DFT results

crystal; space group; functional; result; measured
NaOCN; R3m, No. 160; DFT (r2SCAN); "mass per unit volume 1.94 g/cc; cohesive energy of the solid 5.12 eV per atom"; density 1.937 g/cm³ (F5_1 type)
BaLaO2Br; I41/amd; r2SCAN+D3; "mass per unit volume 5.35 g/cc; formation energy with respect to competing phases 48 meV per atom"; -
intermetallic ScPtZn2; Pmmn, No. 59; DFT (r2SCAN); "mass per unit volume 9.88 g/cc; formation energy with respect to competing phases 23 meV per atom; cohesive energy of the solid 3.92 eV per atom; Fermi-level density of states 0.39 per eV per atom"; -
Sr2GaOsO6 (strontium gallium osmium oxide); I4/m, No. 87; DFT (r2SCAN); "mass per unit volume 7.37 g/cc; formation energy with respect to competing phases -29 meV per atom; cohesive energy of the solid 5.46 eV per atom"; -
Cs2Cu3HfF12 (cesium copper hafnium fluoride); R-3m, No. 166; DFT (r2SCAN); "mass per unit volume 4.75 g/cc; formation energy with respect to competing phases 1 meV per atom; cohesive energy of the solid 4.44 eV per atom"; -
WMo3O12 (tungsten molybdenum oxide); Cm, No. 8; DFT (r2SCAN); "mass per unit volume 5.31 g/cc; formation energy with respect to competing phases 43 meV per atom; cohesive energy of the solid 5.77 eV per atom"; -
Mn2As (manganese arsenide); P4/nmm, No. 129; r2SCAN+rVV10; "mass per unit volume 6.78 g/cc; formation energy with respect to competing phases -42 meV per atom; cohesive energy of the solid 3.71 eV per atom; Fermi-level density of states 0.36 per eV per atom"; -
K2NiSe2 (potassium nickel selenide); Immm, No. 71; r2SCAN+rVV10; "mass per unit volume 3.91 g/cc; formation energy with respect to competing phases -10 meV per atom; cohesive energy of the solid 3.40 eV per atom"; -
CaFeF5 (calcium iron fluoride); C2/c, No. 15; DFT (PBE); "mass per unit volume 3.01 g/cc; formation energy with respect to competing phases 6 meV per atom; cohesive energy of the solid 4.73 eV per atom"; CaFeF5 (P21/c): density 3.22 g/cm³
SiAs2; P-3m1, No. 164; r2SCAN+rVV10; "mass per unit volume 5.42 g/cc; formation energy with respect to competing phases 261 meV per atom; cohesive energy of the solid 3.49 eV per atom; Fermi-level density of states 0.40 per eV per atom"; SiAs2 (Pbam): density 4.3 g/cm³
KHgAu(CN)3; C2/m, No. 12; DFT (PBEsol); mass per unit volume 4.76 g/cc; -
PaO2F; Fm-3m, No. 225; DFT (r2SCAN); "mass per unit volume 11.40 g/cc; cohesive energy of the solid 6.96 eV per atom"; -
KCoO2 (potassium cobalt oxide); I-42d, No. 122; DFT (r2SCAN); "mass per unit volume 3.70 g/cc; cohesive energy of the solid 4.27 eV per atom"; KCoO2 (tetragonal, P4/nmm): density 3.65 g/cm³ (powder, directly measured, not X-ray density)
Li15Al2Si3; R3m; DFT (PBE); "mass per unit volume 1.31 g/cc; formation energy with respect to competing phases 28 meV per atom; cohesive energy of the solid 2.43 eV per atom; Fermi-level density of states 0.34 per eV per atom"; -
Tl2VBr5 (thallium vanadium bromide); Cmcm, No. 63; r2SCAN+U+rVV10; "mass per unit volume 5.57 g/cc; formation energy with respect to competing phases 27 meV per atom"; -
GeTa2Te4; C2/c, No. 15; DFT (r2SCAN); "mass per unit volume 8.01 g/cc; formation energy with respect to competing phases -63 meV per atom; cohesive energy of the solid 4.55 eV per atom; Fermi-level density of states 0.04 per eV per atom"; -